Calculated properties

Compound & Symmetry & System & Functional & Result & lab value \\
\hline
Ga$_{17}$In$_{19}$N$_{36}$:Ca (20 nm thick) & - & - & HSE06 with charge correction, with the valence edge from PBE+U shifted to HSE06 & defect level above the VBM 0.5189 eV & - \\
monoclinic CuYCaBr$_6$ & No. 5 & - & DD-r²SCANH with spin-orbit coupling & computed electronic band gap 5.5 eV & - \\
rhombohedral GaZnPS & No. 160 & - & HSE06 & computed electronic band gap 2.8 eV & - \\
Ruddlesden–Popper TiLaLiO$_4$ & - & - & r²SCAN+rVV10 & E$_f$ -3.4 eV per atom & - \\
BaMg2 & P63/mmc & - & r2SCAN & D$_{calc}$ 3.03 g/cc; ΔE vs. competing phases -26 meV per atom; crystal binding energy relative to isolated atoms 1.92 eV per atom; total DOS at the Fermi energy 0.82 per eV per atom & - \\
triclinic Na$_4$SiO$_4$ & No. 2 & point defect N$_{O}$ & r²SCAN, against HSE06's band edges & donor ionisation energy (E$_C$ − E$_D$) 3.84 eV; acceptor ionization energy of the dopant 3.19 eV; depth of the defect's deepest level from the nearer band edge 1.84 eV & - \\
β-MnO$_2$ & No. 136 & - & r²SCAN+U & D$_{calc}$ 5.21 g/cc & density = 5 g/cm³ (pyrolusite, specific gravity) \\
Ag6Cr2O9 & Fm-3m & - & r²SCAN+U & E$_f$ -0.9 eV per atom & - \\
α-GaN & - & - & the study of doping limits (r²SCAN, against HSE06's band edges) & E$_{pin}$(p-type) − E$_{VBM}$ 0.07 eV; n-type dopability limit below the conduction-band minimum (CBM) -1.29 eV & - \\
tetragonal Ni$_2$LaSi$_2$ & No. 139 & (100) face, no spin & r²SCAN+rVV10 & work function φ 4.0 eV & - \\
tetragonal LuOAt & No. 129 & - & DD-RSH-CAM with spin-orbit coupling & computed smallest vertical gap relative to the band gap E$_g$, both from DD-RSH-CAM 0.13 eV & - \\
HfN/HfO$_2$ (2.2 nm)/SiO$_2$ (0.7 nm) with 2 C and 1 N in the oxygen plane & - & - & PBE & gate-source threshold voltage 0.128 V; log10 of the gate leakage current density -4.89 A/cm²; effective workfunction 4.34 eV; work of separation per unit area 8.34 J/m² & - \\